First-principles data

Ga-Zn-O in the amorphous phase (Ga:Zn at. ratio 1:2), O atom (bonded to 2 Ga and 2 Zn; 2.74 Å from the defect) at an O vacancy holding one H (charge +1; as H on metal; the missing O was bonded to 3 Ga; nearest metals Ga at 1.8 Å, Ga at 1.9 Å, Ga at 2.5 Å, Zn at 3.4 Å and Zn at 3.6 Å)
functional: r2SCAN
remark: such values missed their lab check; a learned potential made the glass; includes a lasting rearrangement of the glass
oxygen-17 quadrupolar coupling C_Q: -3.36 MHz
quadrupole asymmetry parameter η: 0.38

Ir (Fm-3m), Ru-O pair (Ru on Ir's site and O off-centre on a vacant Ir site), 108-site supercell
functional: r2SCAN
remark: this method missed its lab check on indium's pairs in Cu and Ag; may include binding to the vacancy beside O
binding energy E_b in the most energetically favorable arrangement identified (positive values indicate attraction): 0.235 eV

gaseous CoH(cod), name: (1,5-cyclooctadiene)hydridocobalt
functional: B2GP-PLYP-D3(BJ)//ωB97X-D3(BJ)
remark: not checked against measurements; spin-contaminated
E(neutral) − E(anion) at the anion's equilibrium geometry: 0.40 eV

non-crystalline Ta3N5, reaction Ta-N + NH3 → Ta-NH2 + H-N of one molecule with one Ta-N bond, lowest value found among bonds of this type
functional: r²SCAN+rVV10
remark: barely checked against measurements; a learned potential made the glass; probably about 0.2 eV too low, to judge by coupled cluster on molecules; the search is unsure in glasses with a metal; the molecule may have easier ways to react; the attacked bond doesn't fully break
reaction barrier measured from the free molecule and the empty glass: 0.38 eV